First-principles data

With PBEsol, we obtain for VCoNiSi3 in R3m, rhombohedral (+3.6% axial strain along [0001] at fixed cross-section) a density of states within about 0.4 eV of the Fermi level of 0.540 states/eV per atom, an energy relative to the unstrained cell of 16.18 meV/atom and a uniaxial stress, positive in tension of 10.60 GPa.